{"formula": "Pm-3m SrMg(110) on I41/amd ThCl4(101)", "xc": "r²SCAN+rVV10 with HSE06 band edges", "remark": "this method failed a lab check: a barrier's change between two metals on one substrate", "electron barrier [eV]": 0.44, "hole barrier [eV]": 4.64}
{"formula": "RuAl (110)/ZrO2-terminated cubic perovskite-type BaZrO3 (001) interface", "xc": "r²SCAN+rVV10 with HSE06 band edges", "electron barrier [eV]": 1.75}